Calculated properties

Calculations on the TS geometry for migration of atomic chlorine into the NiSi2(111) surface terminated by Si (2.0 Cl atoms/nm², between its most stable site up to 2.58 Å deep and that 2.58 to 5.16 Å deep) with rev-vdW-DF2 (remark: a whole plane shifted sideways, so it may depend on the slab's size) yield a frequency ν of the softer of the two Cl vibrations perpendicular to the diffusion path, host held fixed of 250 cm⁻¹ and a Cl vib. freq. (fixed host, higher of 2 modes ⊥ to path) of 351 cm⁻¹.
With rev-vdW-DF2, we obtain for chlorine interstitial in the subsurface region of θ-CuAl2(001) (Al-terminated) (1.4 Cl atoms/nm², most stable site up to 2.15 Å deep) a ν_min(Cl) (lowest of 3 modes, fixed host) of 123 cm⁻¹, a ν_mid(Cl) (middle of 3 modes, fixed host) of 169 cm⁻¹ and a Cl vibrational frequency (highest of three modes, frozen lattice) of 288 cm⁻¹.
Calculations on one chlorine atom introduced into the amorphous Ti37Al27C36 structure (in one cell, at the most stable site, with nearby atoms Al 2.34, Ti 2.58, Al 2.62, Al 2.69 Å away) with DFT (r2SCAN) (remark: a most stable site has a host atom moved to another place, and a lower one may have been missed; a learned potential made the glass) yield a chlorine vibrational wavenumber in the fixed host (lowest of three modes) of 174 cm⁻¹, a ν2 of Cl (fixed host, ν1 ≤ ν2 ≤ ν3) of 212 cm⁻¹ and a Cl vibrational frequency (frozen host, highest of three modes) of 223 cm⁻¹.
Calculations on one chlorine atom introduced into the amorphous MoN structure (in one cell, at the highest saddle of the easiest endless path, with nearby atoms Mo 2.24, Mo 2.32, Mo 2.41, Mo 2.43, N 2.44, N 2.47, N 2.56 Å away) with DFT (r2SCAN) (remark: a learned potential made the glass; no mode is imaginary here, as the unstable one also moves the host) yield a chlorine vibrational wavenumber in the fixed host (lowest of three modes) of 281 cm⁻¹, a ν2 of Cl (fixed host, ν1 ≤ ν2 ≤ ν3) of 344 cm⁻¹ and a Cl vibrational frequency (frozen host, highest of three modes) of 458 cm⁻¹.